DFT results

Crystal & Symmetry & Functional & V/N [Å^3/atom] \\
\hline
Ti$_{15}$VO$_{24}$ & P1, triclinic & HSE & 10.6 \\